Calculated properties

| formula | symmetry | functional | remark | electron band mass [m0] |
|---|---|---|---|---|
| Ga3Al5PAs7 | Pm, no. 6 | HLE17 | - | 0.13 |
| Au3NbSeTe3 | R3m, no. 160 | vdW-DF3-opt2 | - | 0.51 |
| BaSrAl4Te4Se4 | C222, no. 21 | DFT (LDA) | - | 0.40 |
| C12Cl8AuN5O3 | C2 | DFT-PBEsol | doubtful | 5.97 |